{"formula": "bare Cu2O(111)", "case": "surface Cu atom (bonded to O, and to N of the adsorbate; 0.4 Å below the adsorbate-free surface's top heavy atom) beside reacted SiH3(NiPr2) (split into C6H16NSi (on Cu and O) and H (on Cu)), coverage 0.81 per nm²", "xc": "HSE06 ΔSCF on r2SCAN+rVV10 geometries", "remark": "its lab check passed, but had no case like this; another termination may be more stable; the surface is metastable, as it has a lower form; includes a rearrangement of the slab; other products may be lower; less sure for a transition metal in a compound", "Cu 2p3/2 BE shift from the substrate signal [eV]": 0.55}